First-principles data

Formula, Space group, Method, Result, expt.
orthorhombic Ca3CrN3, Cmcm, r2SCAN meta-GGA, EFG tensor eigenvalue V_zz for Cr 7.00 ×10²¹ V/m²; electric field gradient asymmetry η at the chromium nucleus 0.09; Cr NQCC (absolute value) 25.4 MHz; position of the highest-frequency peak in the chromium NQR spectrum 12.7 MHz, -
orthorhombic Sc3Ag2Ga3, Cmcm, r2SCAN meta-GGA, average partial charge on scandium by Bader partitioning 1.53 e; average partial charge on silver by Bader partitioning -1.00 e; average partial charge on gallium by Bader partitioning -0.87 e, -
monoclinic C14H16N2S4, C2/c, r²SCAN+rVV10, rate of change of the band gap with pressure -165 meV/GPa; computed bandgap volume deformation potential α_V 1.97 eV; computed logarithmic volume derivative of the minimum direct bandgap 2.02 eV; bulk modulus (K) 12.0 GPa, -
triclinic C2H12Cl4N6Zn, P-1, r²SCAN+rVV10, E_above_hull 23 meV/atom; atomisation energy per atom 3.77 eV/atom; density 1.87 g/cc, -
tetragonal TbFeSi, P4/nmm, r2SCAN meta-GGA, ρ × λ (worst axis) 30.7 ×10⁻¹⁶ Ω m², -
tetragonal TiTa3Mo2, P4/mmm, r2SCAN meta-GGA, average partial charge on titanium by Bader partitioning 0.93 e; average partial charge on tantalum by Bader partitioning 0.12 e; average partial charge on molybdenum by Bader partitioning -0.65 e, -
orthorhombic Na8Sb2Se, Immm, r²SCAN+rVV10, electron effective mass along the b axis 0.13 m₀; electron effective mass along c 0.16 m₀; electron effective mass along the a axis 0.17 m₀, -
CrIr3, Pm-3m, r2SCAN meta-GGA, stiffness matrix element C11 531 GPa; stiffness matrix element C12 208 GPa; stiffness matrix element C44 268 GPa, -
rhombohedral CoCu, R-3m, r2SCAN meta-GGA, saturation magnetic polarisation J_s 0.95 T; spin polarization of the density of states at the Fermi level -49 %, -
Y3Sc2, C2/c, r2SCAN meta-GGA, shortest Y–Sc bond length 3.42 Å, -
AgInSnTe4, I-4, r²SCAN+rVV10, hole effective mass in the ab plane 0.43 m₀; effective hole mass along the crystallographic c axis 0.55 m₀, -
trigonal RbKCuF6, P312, r2SCAN meta-GGA, number of electrons in occupied 4p states per Rb atom 6.0; occupied Rb 4p band center relative to the valence band maximum -7.45 eV; number of electrons in occupied 3p states per K atom 6.0; occupied K 3p band center relative to the valence band maximum -9.88 eV; number of electrons in occupied 3d states per Cu atom 8.5; occupied Cu 3d band center relative to the valence band maximum -4.26 eV, -
trigonal Ba6NiPt, P-31c, r2SCAN meta-GGA, volume 49 A^3/atom, -
monoclinic C10H9NO, P2_1, r²SCAN+rVV10, electron effective mass along the b axis 1.5 m₀; electron effective mass along the a axis 6.9 m₀, -
monoclinic Na3Mg2WO6, C2/m, r²SCAN+U, m_e* (DOS) 8.6 m₀; effective density of states in the conduction band at 300 K 6.3e+20 cm^-3; splitting between the lowest CB and the next like-spin CB 0.05 eV; effective mass (holes) 19 m₀; hole DOS effective mass 20 m₀; effective density of states for holes at T = 300 K 2.2e+21 cm^-3, -
Pb2PdCl6, P21/c, r²SCAN+rVV10, stiffness matrix element C44 20.0 GPa; stiffness matrix element C55 14.8 GPa; stiffness matrix element C66 17.6 GPa; stiffness matrix element C15 -4.5 GPa; stiffness matrix element C25 2.9 GPa; stiffness matrix element C35 0.8 GPa, -
monoclinic aluminium sulfide (Al2S3), Cc, r2SCAN meta-GGA, computed E_g^dir 3.05 eV, "Al2S3 (α, P61): band gap 4.1 eV (300 K)"
tetragonal FrK2CoO2, I4/mmm, r2SCAN meta-GGA, O NQCC (absolute value) 0.349 MHz; position of the highest-frequency peak in the oxygen NQR spectrum 0.105 MHz, -
monoclinic FeCrO4F, C2/c, r²SCAN+U, "largest sphere-integrated spin magnetic moment 3.99 μ_B; altermagnetic stabilisation energy, min E_other − min E_AM -1.4 meV per magnetic atom", -
monoclinic RbInP2Se7, C2, r²SCAN+rVV10, shortest P–Se bond length 2.18 Å; shortest In–Se bond length 2.73 Å; shortest Rb–Se bond length 3.43 Å, -
Fe2VS4, Cm, HSE06 hybrid DFT, computed E_g^dir 1.01 eV, -
orthorhombic Y3GeO7, C222_1, r2SCAN meta-GGA, fractional change in magnetic moment per fractional change in volume 0.19; bulk modulus (K) 159 GPa, -
Ba2Zn3Ge5, Ibam, r2SCAN meta-GGA, unscreened free-carrier plasma energy ħω_p 4.10 eV; lowest bare plasma energy over all polarisations 1.81 eV; first (lowest) plasmon energy 12.31 eV; absorptance averaged over the solar spectrum in the opaque limit 41 %; VLT (10 nm film) 23 %; width of the photon-energy range with hyperbolic dispersion 0.00 eV, -
monoclinic CrSnSe2, P2_1/m, r²SCAN+rVV10, largest sphere-integrated spin magnetic moment 2.75 μ_B, -